* SrBiI (I4/mmm), wavelength: 633, thickness: 10: PBEsol C*$_{ab}$ 32, α$_{sol}$ (flat surface) 44 %, visible light transmittance of a film 10 nm thick 78 %, width of the photon-energy interval showing hyperbolic behaviour 1.81 eV, difference in %R between polarizations (λ = 633 nm) 57 points
* ScAu$_{2}$ (I4/mmm), wavelength: 633, thickness: 10: PBE C*$_{ab}$ 12, α$_{sol}$ (flat surface) 50 %, T$_{vis}$ (10 nm film) 22 %, width of the photon-energy interval showing hyperbolic behaviour 0.00 eV
* La$_{3}$Bi$_{3}$Te$_{2}$ (I4/mmm), wavelength: 633, thickness: 10: r²SCAN C*$_{ab}$ 9, α$_{sol}$ (flat surface) 53 %, T$_{vis}$ (10 nm film) 32 %, width of the photon-energy interval showing hyperbolic behaviour 1.10 eV
* NbCr$_{2}$Al (P4$_{2}$/mmc), wavelength: 633, thickness: 10: PBEsol C*$_{ab}$ 3, α$_{sol}$ (flat surface) 34 %, visible light transmittance of a film 10 nm thick 11 %, width of the photon-energy interval showing hyperbolic behaviour 0.00 eV, difference in %R between polarizations (λ = 633 nm) 5 points, spectrally averaged (400–700 nm) volume-normalised absorption of a small nanosphere in water 10.3 μm² per μm³
* LiThCu$_{4}$ (F$\bar{4}$3m), wavelength: 633, thickness: 10: PBE C*$_{ab}$ 4, α$_{sol}$ (flat surface) 38 %, visible light transmittance of a film 10 nm thick 27 %, width of the photon-energy interval showing hyperbolic behaviour 0.00 eV, difference in %R between polarizations (λ = 633 nm) 0 points, spectrally averaged (400–700 nm) volume-normalised absorption of a small nanosphere in water 18.8 μm² per μm³
* YCuSi (P6$_{3}$/mmc), wavelength: 633, thickness: 10: r²SCAN C*$_{ab}$ 24, α$_{sol}$ (flat surface) 46 %, visible light transmittance of a film 10 nm thick 47 %, width of the photon-energy interval showing hyperbolic behaviour 0.17 eV, difference in %R between polarizations (λ = 633 nm) 14 points
* In$_{2}$Te (P4/nmm), wavelength: 800, thickness: 10: PBEsol C*$_{ab}$ 1, α$_{sol}$ (flat surface) 32 %, visible light transmittance of a film 10 nm thick 12 %, width of the photon-energy interval showing hyperbolic behaviour 0.00 eV, difference in %R between polarizations (λ = 800 nm) 0 points
* Th3InC (Pm-3m), wavelength: 450, thickness: 10: PBEsol C*$_{ab}$ 2, α$_{sol}$ (flat surface) 37 %, visible light transmittance of a film 10 nm thick 20 %, width of the photon-energy interval showing hyperbolic behaviour 0.00 eV, difference in %R between polarizations (λ = 450 nm) 0 points
* CaCd2In (P4/mmm), wavelength: 633, thickness: 10: PBEsol C*$_{ab}$ 3, α$_{sol}$ (flat surface) 18 %, visible light transmittance of a film 10 nm thick 33 %, width of the photon-energy interval showing hyperbolic behaviour 0.00 eV, difference in %R between polarizations (λ = 633 nm) 7 points
* VS$_{2}$ (P$\bar{3}$m1), wavelength: 633, thickness: 200: PBEsol C*$_{ab}$ 8, α$_{sol}$ (flat surface) 54 %, visible light transmittance of a film 200 nm thick 0.0 %, width of the photon-energy interval showing hyperbolic behaviour 0.00 eV, difference in %R between polarizations (λ = 633 nm) 20 points
* Na$_{2}$Li$_{3}$Cu$_{2}$Ge$_{2}$ (P$\bar{3}$m1), wavelength: 633, thickness: 10: PBE C*$_{ab}$ 6, α$_{sol}$ (flat surface) 46 %, visible light transmittance of a film 10 nm thick 39 %, width of the photon-energy interval showing hyperbolic behaviour 0.29 eV, difference in %R between polarizations (λ = 633 nm) 18 points
* LuTe$_{3}$ (Cmcm), wavelength: 633, thickness: 10: r²SCAN C*$_{ab}$ 29, α$_{sol}$ (flat surface) 41 %, visible light transmittance of a film 10 nm thick 71 %, width of the photon-energy interval showing hyperbolic behaviour 2.01 eV, difference in %R between polarizations (λ = 633 nm) 57 points